1. 4H-Cu [P63/mmc]: GGA-PBE lattice parameter a 2.578 Å, c lattice constant 8.404 Å, density 8.727 g/cm3, avg. NN distance rNN 2.575 Å, shortest interatomic distance 2.575 Å; vs measured: Cu (fc cubic, Fm-3m): density 8.96 g/cm³ (293 K)
2. Na2SiO3 (sodium metasilicate) [Cm], neutral oxygen vacancy (V(O)) (4-fold site), 36-atom cell, from the pure elements: GGA-PBEsol (remark: doubtful: it relaxed to a cell whose proportions differ from the given one's by over 8%) energy of formation 5.77 eV